First-principles data

breakdown of CNH already adsorbed on Al/Co-terminated CoAl(110) into NH* and adsorbed C by harmonic transition-state theory on r²SCAN+rVV10//rev-vdW-DF2 (remark: the same calculation in rev-vdW-DF2 missed its lab check on barriers; the slab's lower magnetic state isn't used) → common logarithm of the rate constant of the back reaction in s⁻¹ per site, at 300 °C and unit coverages -1.0
decomposition of adsorbed Ti(cyclo[CCHCHCHCH])Cl3 to adsorbed TiCl3 and adsorbed cyclo[CCHCHCHCH] on the Si/Ti termination of Ti5Si3(0001) by harmonic transition-state theory on rev-vdW-DF2 (remark: this method missed its lab check on barriers; the program warned about an electronic state) → common logarithm of the rate constant of the back reaction in s⁻¹ per site, at 300 °C and unit coverages 4.7
Al(acac)I2* = AlI2* + acac* on NiAl(100) (Al-terminated), acac: acetylacetonate by harmonic transition-state theory on RPBE//rev-vdW-DF2 (remark: an adsorbate has partly split; a lower path, on which other bonds change too, may exist; only an estimate, as no saddle converged) → common logarithm of the rate constant of the back reaction in s⁻¹ per site, at 300 °C and unit coverages 7.0
decomposition of SiBrI3* into SiBrI2* and I* over Si/Ti-terminated TiSi2(131) in the C54 phase (lattice constants ordered a < b < c) by harmonic transition-state theory on RPBE//rev-vdW-DF2 (remark: it probably has a faster way to split; an earlier saddle may be higher; a reactant or product has no intact minimum; further bonds break past the saddle) → common logarithm of the rate constant of the back reaction in s⁻¹ per site, at 300 °C and unit coverages 0.8
surface reaction Si3H8_ad → SiH3SiHSiH3_ad + H_ad on Si-terminated NbSi2(10-12) in the presence of 5.2 coadsorbed I per nm², surface cell area 1.53 nm² by harmonic transition-state theory on RPBE//rev-vdW-DF2 (remark: the surface itself rearranges; the layer rearranges into a higher form than its reference, and a lower one may exist) → common logarithm of the rate constant of the back reaction in s⁻¹ per site, at 300 °C and unit coverages 5.6
the reaction Ir(EtCp)(cod)* → Ir(cod)* + (EtCp)* on Ir(100), cod: 1,5-cyclooctadiene by harmonic transition-state theory on RPBE//rev-vdW-DF2 (remark: DFT didn't follow the whole path) → common logarithm of the rate constant of the back reaction in s⁻¹ per site, at 300 °C and unit coverages -19.3, log10 of the fraction of gas-phase collisions with the surface that lead to reaction at 300 °C -8.9
the reaction SiCl2* → SiCl* + Cl* on Si-terminated CoSi2(111) precovered with 10.8 O per nm², 1.12 nm² cell by harmonic transition-state theory on r²SCAN+rVV10//rev-vdW-DF2 (remark: the same calculation in rev-vdW-DF2 missed its lab check on clean surfaces' barriers; the surface itself rearranges; the layer rearranges into a lower form than its reference; an adsorbed state may be short-lived; the layer has a lower arrangement that the search missed; may include a further rebuilding of the surface; only an estimate, as no saddle converged; may be too fast, as any rise to the separated fragments isn't counted) → common logarithm of the rate constant of the back reaction in s⁻¹ per site, at 300 °C and unit coverages 5.0
bond scission of adsorbed Co(CH2CHCH2)(CO)3 that gives Co(CH2CHCH)(CO)3* and H* on cobalt (0001) by harmonic transition-state theory on optB88-vdW//rev-vdW-DF2 (remark: the same calculation in rev-vdW-DF2 missed its lab check on barriers; it probably has a faster way to split) → common logarithm of the rate constant of the back reaction in s⁻¹ per site, at 300 °C and unit coverages 5.8, log10 of the fraction of gas-phase collisions with the surface that lead to reaction at 300 °C 0.0
reaction Rh(CH3C(O)CHC(CH2)O)(acac)2* → Rh(acac)2* + CH3C(O)CHC(CH2)O* on Rh(111) precovered with 23.5 B per nm², 1.57 nm² cell, acac: acetylacetonate by harmonic transition-state theory on RPBE//rev-vdW-DF2 (remark: the surface itself rearranges; the layer rearranges into a higher form than its reference, and a lower one may exist; the layer has a lower arrangement that the search missed; counts from the reactant's rearranged layer; the search may have missed a lower arrangement of the layer) → common logarithm of the rate constant of the back reaction in s⁻¹ per site, at 300 °C and unit coverages -6.5
the reaction SiH2Cl2* → SiHCl2* + H* on Co/Si-terminated CoSi(100) precovered with 1.9 (EtCp) per nm², 1.56 nm² cell by harmonic transition-state theory on r²SCAN+rVV10//rev-vdW-DF2 (remark: the same calculation in rev-vdW-DF2 missed its lab check on clean surfaces' barriers; the slab's lower magnetic state isn't used) → common logarithm of the rate constant of the back reaction in s⁻¹ per site, at 300 °C and unit coverages 11.6, log10 of the reactive sticking coefficient at 300 °C, neglecting site blocking by the layer 0.0
the reaction Si2H6* → 2 SiH3* on Mo(321) precovered with 5.4 Si per nm², 1.11 nm² cell by harmonic transition-state theory on RPBE//rev-vdW-DF2 (remark: an adsorbed state may be short-lived; the barrier may be far too high, as the top wasn't joined to the reactant; no saddle, as the path falls straight to the products; further bonds break past the saddle) → common logarithm of the rate constant of the back reaction in s⁻¹ per site, at 300 °C and unit coverages -2.1
the reaction H2* + I* → HI* + H* on Al-terminated Al3Ta(110) precovered with 6.5 I per nm², 1.4 nm² cell by harmonic transition-state theory on r²SCAN+rVV10//rev-vdW-DF2 (remark: the same calculation in rev-vdW-DF2 missed its lab check on clean surfaces' barriers; the surface itself rearranges; the layer rearranges into a lower form than its reference; the layer has a lower arrangement that the search missed; the layer rearranges into a higher form than its reference, and a lower one may exist; only an estimate, as no saddle converged) → common logarithm of the rate constant of the back reaction in s⁻¹ per site, at 300 °C and unit coverages 1.5
O2* dissociation to 2 O* on Ru(0001) + 1.3 hfac/nm², 1.59 nm² cell, hfac: hexafluoroacetylacetonate by harmonic transition-state theory on optB88-vdW//rev-vdW-DF2 (remark: the same calculation in rev-vdW-DF2 missed its lab check on clean surfaces' barriers; no saddle was found on the path) → common logarithm of the rate constant of the back reaction in s⁻¹ per site, at 300 °C and unit coverages -21.3
reaction SiN(CH3)2* → N(CH3)2* + Si* on Ru/Si-terminated CsCl-type RuSi(110) precovered with 14.4 Si per nm², surface cell area 0.97 nm² by harmonic transition-state theory on rev-vdW-DF2 (remark: this method missed its lab check on clean surfaces' barriers; the surface itself rearranges; an adsorbed state may be short-lived) → common logarithm of the rate constant of the back reaction in s⁻¹ per site, at 300 °C and unit coverages 5.2
dissociation of adsorbed CH3CNCH2 into adsorbed CH3C and CH2N on the (101) surface of θ-CuAl2, Al/Cu-terminated by harmonic transition-state theory on optB88-vdW//rev-vdW-DF2 (remark: the same calculation in rev-vdW-DF2 missed its lab check on barriers; a lower minimum than the products' lies just after the saddle) → common logarithm of the rate constant of the back reaction in s⁻¹ per site, at 300 °C and unit coverages 3.0
bond scission in Si3H8* yielding SiH3SiHSiH3* + H* on Si-terminated HfSi(210) (axes chosen so that b < c < a) by harmonic transition-state theory on rev-vdW-DF2 (remark: this method missed its lab check on barriers; the barrier may be too low, as DFT didn't follow the whole path) → common logarithm of the rate constant of the back reaction in s⁻¹ per site, at 300 °C and unit coverages 7.0, log10 of the fraction of gas-phase collisions with the surface that lead to reaction at 300 °C 0.0
the reaction MoH2Cp2* → MoH2(Cp)* + (Cp)* on Si-terminated Mo5Si3(110) by harmonic transition-state theory on RPBE//rev-vdW-DF2 (remark: the saddle has no imaginary mode on a rigid slab; DFT didn't follow the whole path) → common logarithm of the rate constant of the back reaction in s⁻¹ per site, at 300 °C and unit coverages -1.6, log10 of the fraction of gas-phase collisions with the surface that lead to reaction at 300 °C -7.7
Mo(CO)6* → Mo(CO)5* + CO* on the Mo/Si-terminated tetragonal MoSi2(110) surface by harmonic transition-state theory on RPBE//rev-vdW-DF2 (remark: a pose with a barely broken bond is lower; DFT didn't follow the whole path; the saddle is mainly another motion than the bond's breaking) → common logarithm of the rate constant of the back reaction in s⁻¹ per site, at 300 °C and unit coverages -8.9
reaction RhCp(CO)2* → Rh(cyclo[CCHCHCHCH])(CO)2* + H* on Si-terminated MnP-type RhSi(011) (axes b < a < c) by harmonic transition-state theory on rev-vdW-DF2 (remark: this method missed its lab check on barriers; an adsorbate's ring lies on the surface, and has nearly left its metal) → common logarithm of the rate constant of the back reaction in s⁻¹ per site, at 300 °C and unit coverages -2.9
reaction N2* → 2 N* on Sc/Si-terminated ScSi(010) (axes c < a < b) by harmonic transition-state theory on r²SCAN+rVV10//rev-vdW-DF2 (remark: the same calculation in rev-vdW-DF2 missed its lab check on barriers; a lower minimum than the products' lies just after the saddle; an earlier saddle may be higher; no saddle was found on the path) → common logarithm of the rate constant of the back reaction in s⁻¹ per site, at 300 °C and unit coverages 2.1
surface reaction SiHCl3_ad → SiHCl2_ad + Cl_ad on Si-terminated Mo3Si(110) in the presence of 7.4 coadsorbed Br per nm², surface cell area 1.35 nm² by harmonic transition-state theory on r²SCAN+rVV10//rev-vdW-DF2 (remark: the same calculation in rev-vdW-DF2 missed its lab check on clean surfaces' barriers; an adsorbed state may be short-lived; the barrier may be too high, as the path starts above the reactants' lowest state; the layer rearranges into a higher form than its reference, and a lower one may exist; a lower path may have been missed) → common logarithm of the rate constant of the back reaction in s⁻¹ per site, at 300 °C and unit coverages 7.2
reaction Mo((CH3)3CN)2(N(CH3)2)2(NH3)* → Mo((CH3)3CN)2(N(CH3)2)2(NH2)* + H* on Mo/N-terminated β-Mo2N(001) by harmonic transition-state theory on optB88-vdW//rev-vdW-DF2 (remark: the same calculation in rev-vdW-DF2 missed its lab check on barriers; a much lower path may exist) → common logarithm of the rate constant of the back reaction in s⁻¹ per site, at 300 °C and unit coverages -7.7
elementary step Ru(C2H5)Cl(CO)3* + H* → RuCl(CO)3* + C2H6* on Al/Ru-terminated RuAl(110) by harmonic transition-state theory on rev-vdW-DF2 (remark: this method missed its lab check on barriers) → common logarithm of the rate constant of the back reaction in s⁻¹ per site, at 300 °C and unit coverages -3.6
bond scission of adsorbed CH3CH2OH that gives CH3CH2O* and H* on platinum (111) by harmonic transition-state theory on RPBE//rev-vdW-DF2 → common logarithm of the rate constant of the back reaction in s⁻¹ per site, at 300 °C and unit coverages 12.5, log10 of the fraction of gas-phase collisions with the surface that lead to reaction at 300 °C -11.7